Task: estimate the r²SCAN+rVV10 result for an isolated Pt adatom on Cu(111) under 1.5% biaxial compressive strain.
Answer: distance to the nearest Cu atom (at the easiest hop's saddle) 2.39 Å, height above the clean surface's outermost atom (at the easiest hop's saddle) 1.88 Å, Bader charge (at the easiest hop's saddle) -0.47 e and magnitude of its Hirshfeld spin moment (at the easiest hop's saddle) 0.00 μB